With r²SCAN+rVV10, we obtain for C2H12F6N6Zr (P-1) a ΔHf of -1.28 eV per atom.

With r²SCAN+rVV10, we obtain for K₂Tl₃GaI₆ (C2/m) a ΔHf of -0.95 eV per atom.

With r2SCAN, we obtain for MgTiCu4Al2 (P4/mmm) a ΔHf of -0.26 eV per atom.

With r2SCAN, we obtain for Sc₂Fe₅AlB₂ (P4/mbm) a ΔHf of -0.24 eV per atom.

With r2SCAN, we obtain for Ni₂RhSb (P4/mmm) a ΔHf of -0.17 eV per atom.

With r2SCAN, we obtain for LaCoSn₅ (P4/mmm) a ΔHf of -0.24 eV per atom.

Calculations on CuZnF₄ (Cmmm) with r2SCAN yield a ΔHf of -2.19 eV per atom.

With r2SCAN, we obtain for Hf₂RuZn (P4/mmm) a ΔHf of -0.52 eV per atom.

Calculations on C30H30ClNO6S (P1) with r²SCAN+rVV10 yield a ΔHf of -0.17 eV per atom.

With r2SCAN, we obtain for La₄Ag₂AuIn (R3̄m) a ΔHf of -0.51 eV per atom.

With r²SCAN+rVV10, we obtain for RbCuBr₂F (P2₁/m) a ΔHf of -1.47 eV per atom.

Calculations on CuFeF6 (R-3) with r²SCAN+U yield a ΔHf of -2.11 eV per atom.

Calculations on C4H10O6Zn (C2/c) with r²SCAN+rVV10 yield a ΔHf of -0.85 eV per atom.

With r²SCAN+rVV10, we obtain for Ca₂MgSnCl₈ (P2/m) a ΔHf of -2.23 eV per atom.

Calculations on CaMnAs₂O₇ (P2₁/c) with r²SCAN+U yield a ΔHf of -2.06 eV per atom.

Calculations on BaSr3In4 (P4/mmm) with r2SCAN yield a ΔHf of -0.53 eV per atom.

Calculations on FeRh₆Zn₅ (Immm) with r2SCAN yield a ΔHf of -0.42 eV per atom.

Calculations on Y₂PdAl₃ (P6₃/mmc) with r2SCAN yield a ΔHf of -0.73 eV per atom.

Calculations on AgSc2InTe4 (Cmcm) with r²SCAN+rVV10 yield a ΔHf of -0.90 eV per atom.

With r2SCAN, we obtain for CaLaPt₂ (Fm3̄m) a ΔHf of -1.09 eV per atom.

With r2SCAN, we obtain for Ba₂SiO₂S₂ (P2₁/m) a ΔHf of -2.57 eV per atom.

With r²SCAN+rVV10, we obtain for CsK₂ZrCl₈ (P2/m) a ΔHf of -2.13 eV per atom.

Calculations on BaAg2RhCl8 (P-1) with r²SCAN+rVV10 yield a ΔHf of -1.27 eV per atom.

With r²SCAN+rVV10, we obtain for Na₂In₂As₃ (C2/m) a ΔHf of -0.42 eV per atom.